Computed values

Within RPBE//rev-vdW-DF2, the SiH2Br2* → SiHBr2* + H* step on ZrSi2(021) with Si termination and axes c < a < b is found to have a TS energy vs. gas-phase reactant of 0.45 eV. HCHO* → CH2* + O* on Ir(111) with 2.5 Me-amd per nm² (1.61 nm² cell, Me-amd: N,N'-dimethylacetamidinate) was studied in optB88-vdW//rev-vdW-DF2 (remark: the same calculation in rev-vdW-DF2 missed its lab check on clean surfaces' barriers; any barrier to entering the layer is left out), where its TS energy vs. gas-phase reactant equals -0.04 eV. the reaction Rh(C2H4)2(Cp)* → Rh(C2H4)(Cp)* + C2H4* on Rh(111) precovered with 12.7 H per nm² (1.57 nm² cell) was studied in optB88-vdW//rev-vdW-DF2 (remark: the same calculation in rev-vdW-DF2 missed its lab check on clean surfaces' barriers; any barrier to entering the layer is left out; only an estimate, as no saddle converged), where its TS energy vs. gas-phase reactant equals 0.03 eV. Within RPBE//rev-vdW-DF2, Si2H6* → SiH3SiH2* + H* on F-precovered, Si-terminated tetragonal WSi2(112) (16.9 F/nm²) (A = 1.24 nm²) (remark: the layer has a lower arrangement that the search missed; the surface itself rearranges; counts from the reactant's rearranged layer; the top may be too high, as its layer is in a higher form than the reactant's; may include a further rebuilding of the surface) is found to have a TS energy vs. gas-phase reactant of 2.38 eV. the surface reaction RuCl2(CO)3* → RuCl(CO)3* + Cl* on aluminum-terminated RuAl(100) precovered with 5.6 CH3/nm² (A = 1.07 nm²) was studied in r²SCAN+rVV10//rev-vdW-DF2 (remark: the same calculation in rev-vdW-DF2 missed its lab check on clean surfaces' barriers; the layer rearranges into a higher form than its reference, and a lower one may exist; any barrier to entering the layer is left out), where its TS energy vs. gas-phase reactant equals -2.37 eV. Within RPBE//rev-vdW-DF2, the surface reaction IrCl(CO)3* → Ir(CO)3* + Cl* over IrSi(011), Si-terminated, axes b < a < c, with a preadsorbed Ir density of 19.1 per nm² (A = 1.57 nm²) is found to have a TS energy vs. gas-phase reactant of -1.49 eV. Within rev-vdW-DF2, the reaction RuCp2* → Ru(Cp)* + (Cp)* on Ru(10-15) precovered with 8.9 CO per nm² (A = 1.69 nm²) (remark: this method missed its lab check on clean surfaces' barriers; the saddle has no imaginary mode on a rigid slab; any barrier to entering the layer is left out) is found to have a TS energy vs. gas-phase reactant of -0.73 eV. Within RPBE//rev-vdW-DF2, the reaction TiCl4* → TiCl3* + Cl* on Al-terminated Al3Ti(110) precovered with 7.1 CH3 per nm² (1.4 nm² cell) (remark: the layer has a lower arrangement that the search missed; the surface itself rearranges; the layer rearranges into a higher form than its reference, and a lower one may exist; the search may have missed a lower arrangement of the layer; the layer is metastable; getting through the layer probably has a higher barrier; only an estimate, as no saddle converged) is found to have a TS energy vs. gas-phase reactant of 2.62 eV. the reaction SiH3CH3* → SiH2CH3* + H* on Si-terminated MnP-type RhSi(011) (axes b < a < c) precovered with 8.8 CH3 per nm² (A = 1.58 nm²) was studied in optB88-vdW//rev-vdW-DF2 (remark: the same calculation in rev-vdW-DF2 missed its lab check on clean surfaces' barriers; the layer has a lower arrangement that the search missed; the barrier may be too high, as the path starts above the reactants' lowest state; counts from the reactant's rearranged layer; the top may be too high, as its layer is in a higher form than the reactant's; the search may have missed a lower arrangement of the layer), where its TS energy vs. gas-phase reactant equals 1.01 eV. Within RPBE//rev-vdW-DF2, the reaction Co(CO)3(NO)* → Co(CO)3* + NO* on Co/Si-terminated CoSi(100) precovered with 3.4 CO per nm² (1.17 nm² cell) (remark: the barrier may be too high, as the path starts above the reactants' lowest state) is found to have a TS energy vs. gas-phase reactant of 0.29 eV. Within r²SCAN+rVV10//rev-vdW-DF2, the reaction PtCl2(CO)2* → PtCl2(CO)* + CO* on Si-terminated PtSi(011) (axes b < a < c) precovered with 5.7 I per nm² (A = 1.58 nm²) (remark: the same calculation in rev-vdW-DF2 missed its lab check on clean surfaces' barriers; the surface itself rearranges; the layer rearranges into a higher form than its reference, and a lower one may exist; getting through the layer probably has a higher barrier; only an estimate, as no saddle converged) is found to have a TS energy vs. gas-phase reactant of 0.82 eV. Within RPBE//rev-vdW-DF2, the reaction (CH3)2NNH2* → N(CH3)2* + NH2* on Mo(110) precovered with 2.3 (Cp) per nm² (A = 1.75 nm²) (remark: any barrier to entering the layer is left out) is found to have a TS energy vs. gas-phase reactant of 0.76 eV. the reaction Ni(tmeda)Cl2* → NiCl2* + tmeda* on Al/Ni-terminated NiAl(110) precovered with 5.5 C2H5 per nm² (1.64 nm² cell, tmeda: tetramethylethylenediamine) was studied in rev-vdW-DF2 (remark: this method missed its lab check on clean surfaces' barriers; the layer has a lower arrangement that the search missed; the search may have missed a lower arrangement of the layer; any barrier to entering the layer is left out; DFT didn't follow the whole path), where its TS energy vs. gas-phase reactant equals -0.27 eV. the decomposition of HCl* to Cl* and H* on the (10-12) surface of NbSi2, Si-terminated and precovered with 5.2 Cl per nm² (A = 1.53 nm²) was studied in optB88-vdW//rev-vdW-DF2 (remark: the same calculation in rev-vdW-DF2 missed its lab check on clean surfaces' barriers; any barrier to entering the layer is left out), where its TS energy vs. gas-phase reactant equals -0.05 eV. the surface reaction Si3H8* → SiH3SiHSiH3* + H* over NiSi(111) (Ni/Si termination) at an iPr-amd coverage of 1.3 per nm² (1.54 nm² cell, iPr-amd: N,N'-diisopropylacetamidinate) was studied in RPBE//rev-vdW-DF2 (remark: a lower path, on which other bonds change too, may exist), where its TS energy vs. gas-phase reactant equals 1.41 eV. Within RPBE//rev-vdW-DF2, the reaction AlH(CH3)2* → AlH(CH3)* + CH3* on Al-terminated γ-TiAl(110) precovered with 10.2 CH3 per nm² (A = 1.37 nm²) (remark: the layer has a lower arrangement that the search missed; the surface itself rearranges; the layer rearranges into a higher form than its reference, and a lower one may exist; may include a further rebuilding of the surface) is found to have a TS energy vs. gas-phase reactant of 3.85 eV.